DFT results

At the r2SCAN meta-GGA level, a substitutional silicon impurity at the tantalum site in NTa$_{2}$ [P$\bar{3}$1m] (remark: not checked against measurements) shows an E$_{sol}$(Si), μ_Si = E$_{bulk}$(Si), μ_Ta = E$_{bulk}$(Ta) of 3.14 eV.
At the r2SCAN meta-GGA level, chlorine at an interstitial site in Pt [Fm$\bar{3}$m] (most favorable site, Cl 4-fold coordinated to Pt, μ_Cl referenced to HCl consumed and H$_{2}$ formed) (remark: not checked against measurements; run without spin, though r2SCAN would give the crystal moments; the small cell strains the interstitial, raising its energy) shows a solution energy E$_{sol}$ excluding zero-point energy of 6.23 eV and a ZPE-corrected solution energy of 6.26 eV.
At the optB86b-vdW on r2SCAN geometries level, a substitutional silver impurity at the nitrogen site in MoN [Pnma] (remark: not checked against measurements; the perfect host can distort, which makes this less sure) shows a heat of solution of silver (references: bulk Ag, N$_{2}$) of 7.52 eV.
According to r2SCAN on r2SCAN+rVV10 geometries, one HF molecule in amorphous Si4O5N2 (at one cell's lowest site, centred 2.69 Å from the nearest atom of the undisturbed glass, closest contact H to N 1.73 Å) (remark: not checked against measurements; a learned potential made the glass; for the intact gas, which may also react with the glass) has a binding energy of the dissolved species in the host (free gas as zero, negative if bound) of -0.44 eV.
At the r2SCAN+rVV10 on r2SCAN geometries level, one extra Na atom in organosilicate glass (SiCOH) with a 1:1 methyl:Si ratio (charge q = +1, E$_{F}$ − E$_{VBM}$ = E$_{g}$/2, mean of the per-cell minimum-energy sites) (remark: not checked against measurements; the glass is a bond-switching model) shows an insertion energy relative to bulk Na of -1.29 eV and an insertion energy relative to an isolated Na atom of -2.42 eV.
According to RPBE on rescaled r2SCAN geometries, H bound to the Ti vacancy in AlTi [P4/mmm] (H neighboring 3 Ti and 2 Al, vacancy creation included, reference states: H$_{2}$(g) for added H, elemental titanium for removed Ti) (remark: not checked against measurements; run without spin, though r2SCAN would give the crystal moments) has a solution energy E$_{sol}$ excluding zero-point energy of 1.68 eV and a solution energy with zero-point vibrational energy (ZPVE) evaluated at the r2SCAN level of 1.71 eV.
According to rev-vdW-DF2 on r2SCAN+rVV10 geometries, one Cl2 molecule in amorphous sp²-BN (most stable site in a single supercell, center 3.2 Å from the nearest unperturbed host atom, shortest guest–host distance d(Cl–N) = 2.85 Å) (remark: not checked against measurements; the glass is a bond-switching model; for the intact gas, which may also react with the glass) has a binding energy of the dissolved species in the host (free gas as zero, negative if bound) of -0.82 eV.
According to DD-PBE0 on r2SCAN geometries, an additional aluminum atom in the amorphous Y$_{2}$O$_{3}$ matrix (charge q = +3, E$_{F}$ − E$_{VBM}$ = E$_{g}$/2, mean of the per-cell minimum-energy sites) (remark: not checked against measurements; a learned potential made the glass; the glass settled further in some cells) has an insertion energy relative to an isolated Al atom of -7.70 eV.
According to RPBE on rescaled r2SCAN geometries, interstitial F in RuAl [Pm-3m] (most stable site, F next to 2 Al and 2 Ru, F taken from HF with release of H2) (remark: not checked against measurements) has a solution energy E$_{sol}$ excluding zero-point energy of 4.05 eV and a solution energy with zero-point vibrational energy (ZPVE) evaluated at the r2SCAN level of 4.00 eV.
According to r2SCAN+rVV10, one triplet O2 molecule in organosilicate glass (SiCOH) with one methyl group to each Si (modelled as Si22C22O33H66) (at one cell's lowest site, centred 2.17 Å from the nearest atom of the undisturbed glass, closest contact O to H 2.57 Å) (remark: not checked against measurements; the glass is a bond-switching model; the search can miss sites where the gas takes an electron or reacts) has a binding energy of the dissolved species in the host (free gas as zero, negative if bound) of -0.21 eV and a vibrational zero-point contribution to the solution energy E$_{sol}$ of 0.02 eV.
At the HSE06 on r2SCAN geometries level, an extra K atom in amorphous CaMgSi2O6 (charge +1, Fermi level at mid-gap, mean over cells' lowest sites) (remark: not checked against measurements; a learned potential made the glass) shows an insertion energy relative to an isolated K atom of -2.55 eV.
According to HSE06 on r2SCAN geometries, one extra Bi atom in organosilicate glass (SiCOH) with a 1:1 methyl:Si ratio (charge q = +1, E$_{F}$ − E$_{VBM}$ = E$_{g}$/2, mean of the per-cell minimum-energy sites) (remark: not checked against measurements; the glass is a bond-switching model) has an insertion energy relative to an isolated Bi atom of 0.80 eV.
According to r2SCAN on r2SCAN+rVV10 geometries, one Ar atom in amorphous phase of Ta$_{2}$O$_{5}$ (most stable site in a single supercell, center 2.59 Å from the nearest unperturbed host atom, shortest guest–host distance d(Ar–O) = 2.76 Å) (remark: not checked against measurements; a learned potential made the glass) has a binding energy of the dissolved species in the host (free gas as zero, negative if bound) of 0.49 eV.
According to PBEsol on rescaled r2SCAN geometries, sulfur at an interstitial site in Al$_{2}$Cu [I4/mcm] (most favorable site, S 4-fold coordinated to Al, μ_S referenced to H$_{2}$S consumed and H$_{2}$ formed) (remark: not checked against measurements) has a solution energy E$_{sol}$ excluding zero-point energy of 0.62 eV and a solution energy with zero-point vibrational energy (ZPVE) evaluated at the r2SCAN level of 0.55 eV.
At the RPBE on r2SCAN geometries level, a substitutional indium impurity at the scandium site in Al$_{3}$Sc [Pm$\bar{3}$m] (remark: not checked against measurements) shows an E$_{sol}$(In), μ_In = E$_{bulk}$(In), μ_Sc = E$_{bulk}$(Sc) of 3.35 eV.
According to RPBE on r2SCAN geometries, a substitutional sodium impurity at the silicon site in Si$_{3}$Ti$_{5}$ [P6$_{3}$/mcm] (Δμ$_{i}$ ≤ 0 and vacancy E$_{f}$ ≥ 0 as the only bounds on the rich limits, no limits from other compounds) (remark: not checked against measurements) has a defect formation energy of dissolved Na, Ti-rich chemical potentials, bulk Na reference of 3.52 eV and a defect formation energy of dissolved Na, Si-rich chemical potentials, bulk Na reference of 5.52 eV.